Simulation summary

| Formula | Space group | Theory | Remark | Highest-frequency Γ mode without LO–TO splitting [cm⁻¹] | expt. |
|---|---|---|---|---|---|
| cubic zirconia | - | GAM | without LO-TO splitting | 540 | ZrO2 (monoclinic, P21/c): highest zone-centre phonon = 757 cm⁻¹ (highest Raman-active mode, Raman spectroscopy) |
| YGaTe3 | Cmc21 | rVV10 | without LO-TO splitting | 206 | - |
| HfGaAl | Pmma | PET-MAD-S 1.6 (machine-learned potential) | without LO-TO splitting | 408 | - |
| K4InI3Br2 | C2/m | DFT (PBEsol) | without LO-TO splitting | 127 | - |